Calculated properties

| Crystal | Symmetry | System | Theory | Distance between B and its closest neighboring atom at the core, charge +1 [Å] | Löwdin atomic charge of B at the dislocation core (defect charge state +1) [e] | Core-centre distance of the minimum-energy site, charge +1 [Å] | Excess Voronoi cell volume in the defect-free core at its preferred segregation site (charge state +1) [%] |
|---|---|---|---|---|---|---|---|
| silicon carbide | P6_3mc | interstitial B at the C core of the basal 30° Shockley partial, 4H polytype, Burgers vector 1/3⟨1-100⟩, line along ⟨11-20⟩, glide plane (0001), core structure: glide set, with its core atoms paired along the line, one defect per 12.3 Å of line | r2SCAN | 1.42 | 0.29 | 0.5 | -1.6 |